DFT results

Compound, Space group, Functional, Result, experiment
CdCl2-type cadmium dibromide, -, r2SCAN+rVV10, calculated band gap 3.39 eV, band gap 4.5 eV
cubic Nb₃CaBa₄O₁₂, Im3̄m, r2SCAN, field gradient's asymmetry (Nb) 0.00; quadrupole coupling size (Nb) 164 MHz; highest NQR line (Nb) 27.4 MHz, -
trigonal Zn₃Ag₂Mg₄, P3̄m1, r2SCAN, permittivity at 633 nm (ε1) -29; permittivity at 633 nm (ε2) 29, -
monoclinic Zn₃GeTe₂F₆, C2, r2SCAN, hole mass (along c) 0.23 m_e; hole mass (along b) 1.3 m_e, -
tetragonal Al₃GaPt₄Y₂, P4̄m2, r2SCAN, calculated band gap with spin-orbit coupling 0.00 eV, -
orthorhombic TbAsSe, Pnma, r2SCAN, "electrons per atom (filled shells, Tb 5d) 2.0; electrons per atom (filled shells, As 4s) 1.7; band centre from the Fermi level (filled shells, As 4s) -10.80 eV; electrons per atom (filled shells, As 4p) 3.4; electrons per atom (filled shells, Se 4p) 4.6; band centre from the Fermi level (filled shells, Se 4p) -2.71 eV", -
BaTi(AsO4)2, P-3, r2SCAN shifted to the HSE06 gap, refractive index at long wavelengths 1.86; electronic permittivity 3.45; refractive index at 589 nm 1.90; birefringence at long wavelengths 0.006; birefringence at 589 nm 0.005; Abbe number 30, -
triclinic C₈H₉I₃O₂Te, P1̄, r2SCAN+rVV10, electron mass (at 18° from c) 0.70 m_e; electron mass (at 15° from the normal to the ac plane) 3.6 m_e; electron mass (at 22° from a) 20 m_e, -